Computed values

At the PBEsol level, the band of the O-H stretch of hydrogen-bonded OH bonded to Si (2 modes per cell) at the reacting site before the step Hf-O-H* + ZrCl4 → Hf-O-ZrCl3* + HCl (earlier: HfCl4 binds at O-H and loses Cl as HCl, then H2O replaces the grafted group's Cl with OH, releasing HCl (three times)) on SiO₂(101) (α-cristobalite, 4.9 single silanols/nm²) (supercell cross-section 1.6 nm²) (remark: not checked against measurements) shows an infrared intensity (per cell, field normal to the surface) of 540 km/mol.
According to r2SCAN+rVV10, initially bare m-ZrO₂(1̄11) after adsorption of 10.5 HBr/nm² (1.33 nm^2 surface supercell) (remark: a rebuilt layer, which a real surface needn't reach) has a number of broken back bonds in the cell of 17.